Within r²SCAN+rVV10, one H2 molecule in non-crystalline Y2Si2O7 (at one cell's bottleneck, in a ring of 2 Y, 3 Si and 5 O atoms, centred 1.72 Å from the nearest atom of the undisturbed glass, closest contact H to O 2.18 Å) (remark: a learned potential made the glass) is found to have a length of the hop over the barrier of 4.8 Å, a largest net move of an atom of the glass in the hop over the barrier of 0.2 Å, a barrier of that single hop from its shallower side (at coarser settings) of 0.84 eV and a barrier of that single hop from its deeper side (at coarser settings) of 1.20 eV.
Within r²SCAN+rVV10, one NH3 molecule in a-SiOₓ (x = 1.5, Si44O66 model) (at one cell's bottleneck, in a ring of 10 Si and 4 O atoms, centred 1.7 Å from the nearest atom of the undisturbed glass, closest contact H to O 1.98 Å) (remark: the glass is a bond-switching model; for the intact gas, which may also react with the glass; a lower path may be missing) is found to have a length of the hop over the barrier of 2.5 Å, a largest net move of an atom of the glass in the hop over the barrier of 0.8 Å, a barrier of that single hop from its shallower side (at coarser settings) of 0.02 eV and a barrier of that single hop from its deeper side (at coarser settings) of 1.23 eV.
Within r²SCAN+rVV10, one H2 molecule in non-crystalline WO3 (single-cell bottleneck, center-to-nearest-atom distance 3.17 Å in the pristine glass, closest approach 3.09 Å between H and O) (remark: a learned potential made the glass; its cells are open ones, with large voids; a lower path may be missing; the top is approximate, as no saddle converged) is found to have a length of the hop over the barrier of 2.4 Å, a largest net move of an atom of the glass in the hop over the barrier of 0.1 Å, a barrier of that single hop from its shallower side (at coarser settings) of 0.00 eV and a barrier of that single hop from its deeper side (at coarser settings) of 0.03 eV.